Computed values

r2SCAN+rVV10 with HSE06 band edges gives monoclinic PbTi₃O₇(001) on top of tetragonal SrTiN₂(001) an Ev(PbTi₃O₇) - Ev(SrTiN₂) of -1.41 eV and an Ec(PbTi₃O₇) - Ec(SrTiN₂) of -0.0440 eV.

r2SCAN+rVV10 predicts that rhombohedral BaTiO₃(11-20) on cubic Ge(110) has a work of separation (WoS) of 1.17 J/m2, a shortest interatomic distance across the interface of 1.90 Å and an interface dipole barrier of -1.41 eV.

r2SCAN+rVV10 predicts that tetragonal CuMnAs(001) on tetragonal BaNb₄O₆(100) has a work of separation (WoS) of 2.36 J/m2, a shortest interatomic distance across the interface of 2.12 Å and a Φ(CuMnAs) − Φ(BaNb₄O₆) of 1.54 eV.

r2SCAN+rVV10 predicts that Co2Si-type Ni₂Ge(101) on monoclinic BaTi₂O₅(10-1) has a shortest interatomic distance across the interface of 1.84 Å and an interface dipole barrier of 1.36 eV.

r2SCAN+rVV10 gives tetragonal Ba₂Nb₅O₉(001) on hexagonal PdTe(10-10) a work of separation (WoS) of 1.14 J/m2, a shortest interatomic distance across the interface of 3.15 Å and a Φ(Ba₂Nb₅O₉) − Φ(PdTe) of -3.16 eV.

r2SCAN predicts that α-Ga₄GeO₈ (C2/m, #12) has a computed bandgap energy of 3.06 eV.

r2SCAN+rVV10 predicts that a graphite contact to monolayer MoTe₂ has an energy per unit area to separate the interface into unrelaxed slabs of 0.319 J/m2, an interlayer distance of 3.68 Å, a contact work function of 4.30 eV and a shift of the vacuum level caused by the 2D overlayer of 0.284 eV.

r2SCAN+rVV10 predicts that I4/mmm WSi2(110) on F-43m ZnSe(110) has a shortest interatomic distance across the interface of 2.47 Å and an interface dipole barrier of -0.500 eV.

r2SCAN+rVV10 with HSE06 band edges predicts that P2/c InTaO4(010) on P-3m1 Tm2O2S(01-11) (remark: 4f levels left out) has an Ev(InTaO₄) - Ev(Tm₂O₂S) of -2.12 eV and an Ec(InTaO₄) - Ec(Tm₂O₂S) of -0.892 eV.

r2SCAN+rVV10 with HSE06 band edges gives cubic LaAlO₃(100) on top of cubic Cu₃NbS₄(100) an Ev(LaAlO₃) - Ev(Cu₃NbS₄) of -1.60 eV and an Ec(LaAlO₃) - Ec(Cu₃NbS₄) of 0.686 eV.

r2SCAN+rVV10 predicts that α-NaFeO2-type KBiS₂(10-14) on cubic VFeSb(110) has a work of separation (WoS) of 1.59 J/m2, a shortest interatomic distance across the interface of 2.19 Å and an interface dipole barrier of -1.31 eV.

HSE06 with r2SCAN's spin-orbit shift gives monolayer LaOI stacked on monolayer MoₓW₁₋ₓS₂ (x = 0.5) a computed energy gap of Mo₀.₅W₀.₅S₂ of 2.05 eV and a computed energy gap of LaOI of 4.50 eV.

r2SCAN+rVV10 with HSE06 band edges predicts that an ε-Cu₁₅Si₄(110) contact on trigonal ZrS₂(0001) (remark: this method failed a lab check: a barrier's change between two metals on one substrate) has an electron barrier height of 0.231 eV and a hole barrier height of 1.44 eV.

r2SCAN+rVV10 with HSE06 band edges gives monoclinic As₂Te₃(100) on top of palmierite-type Ba₃V₂O₈(0001) an Ev(As₂Te₃) - Ev(Ba₃V₂O₈) of 1.38 eV and an Ec(As₂Te₃) - Ec(Ba₃V₂O₈) of -3.30 eV.

r2SCAN+rVV10 gives anti-K2NiF4-type Ca₄Bi₂O(001) on cubic Si(111) a shortest interatomic distance across the interface of 2.83 Å.

r2SCAN+rVV10 predicts that D0a Cu₃Al(001) on hexagonal WC(11-20) has a work of separation (WoS) of 3.34 J/m2, a shortest interatomic distance across the interface of 2.11 Å and a Φ(Cu₃Al) − Φ(WC) of -0.212 eV.

r2SCAN+rVV10 gives rhombohedral LiCoO₂(0001) on rhombohedral Al₂O₃(0001) a work of separation (WoS) of 2.68 J/m2, a shortest interatomic distance across the interface of 1.91 Å and an interface dipole barrier of -3.76 eV.

r2SCAN+rVV10 predicts that anticotunnite Cs₂S(001) on cubic CdS(100) has a work of separation (WoS) of 0.290 J/m2, a shortest interatomic distance across the interface of 3.33 Å and an interface dipole barrier of -2.66 eV.

r2SCAN+rVV10 gives Hf-ended SrHfO₃(101) (orthorhombic perovskite structure) covered by Li(110) (remark: this method failed a lab check: a work of adhesion's change between two substrates) an interfacial cleavage energy of 1.19 J/m2, a min(W_sep, 2γ_metal) of 1.10 J/m2 and a wetting angle of 0 deg.

r2SCAN+rVV10 gives delafossite PtCoO₂(01-12) on orthorhombic LaInO₃(001) a shortest interatomic distance across the interface of 1.89 Å and an interface dipole barrier of 0.959 eV.

r2SCAN+rVV10 gives 3C-Ag(111) on tetragonal Ba₂PbO₄(110), fit 3 (remark: this method failed a lab check: work of separation) a work of separation (WoS) of 1.02 J/m2.

r2SCAN+rVV10 predicts that monolayer BiOCl stacked on monolayer SnS has an areal binding energy of 13.6 meV/Å^2, an interlayer distance of 3.35 Å and an interfacial dipole step ΔV of -0.0366 eV.

r2SCAN gives a Ru₃Mo gate on amorphous Al₂O₃ (remark: a learned potential made the glass) a vacuum work function of the separated metal slab of 4.30 eV and a work per unit area to separate the interface without relaxation of 1.94 J/m2.

derived from HSE06 and from an estimate of the branch point (r2SCAN) gives Mg₃Ga₂Se₆ (R3, #146) a shifted branch point energy EBP above the conduction band edge of -0.80 eV.